[PBE+rVV10L] PdBr2 (C2/c, #15) (remark: doubtful: it includes the strain energy of another functional's geometry): enthalpy of formation = -0.47 eV per atom [experimental value: PdBr2 (P21/c): formation enthalpy = -104.2 kJ/mol (298 K)]
[PBE] PdPtGeSi (Pmc21), 1 + 1 superlattice: enthalpy of formation = -0.51 eV per atom